transition-state theory on rev-vdW-DF2//r²SCAN+rVV10 (no better than guessing on published processes) predicts that the initial uptake of tricarbonyl(2,3-dimethylbutadiene)ruthenium after the inhibitor butanal (100 Pa; a layer with a one-molecule gap in each cell wherever it stays) on bare Ru(0001) vs. methylated amorphous SiO2 standing in for SiOCH, σ(Si-CH3) = 2.8 nm⁻², σ(OH) = 1.4 nm⁻² (partial pressure of the precursor: 10 Pa) (remark: this method missed its lab check on sticking probabilities; first steps on ideal surfaces, not a film's selectivity; one patch of a glass that a learned potential made; the limits are for a further step that takes 1 s or no time; the slab may have a lower form; this approach missed its lab check on selectivity; uptake on Ru(0001) may be too high; uptake on SiOCH may be too low) has a lower bound on log10 of the ratio of uptake rates, Ru(0001) to SiOCH, at 250 °C of 12.6, a lower bound on log10 of the ratio of uptake rates, Ru(0001) to SiOCH, at 350 °C of 11.4, a log10(uptake rate on Ru(0001) / uptake rate on SiOCH) at 250 °C, upper limit of 15.0 and a log10(uptake rate on Ru(0001) / uptake rate on SiOCH) at 350 °C, upper limit of 13.9.